Computed values

DFT-r2SCAN gives monoclinic La3Co2Sn3 intermetallic (space group C2/m) a maximum integrated spin magnetization within an atomic sphere of 0.56 μB.